Computed values

r2SCAN+rVV10 gives the band of the Al-O stretch of OH bonded to two Al (mixed with the rock of CH3 bonded to Si; antisymmetric Si-C stretch of CH3 bonded to Si; one mode per cell) at the reacting site before the step O-SiMe3* + ZnEt2 → O-ZnEt* + SiMe3Et (earlier: SiMe3(NMe2) binds at O-H and loses NMe2 as HNMe2) on surface-hydroxylated α-Al<sub>2</sub>O<sub>3</sub>(0001) with bridge-bonded OH at an areal density of 15.3 nm⁻² (1.4 nm² supercell) (remark: such values missed their lab check in r2SCAN+rVV10) a vibrational frequency in the harmonic approximation of 658 1/cm.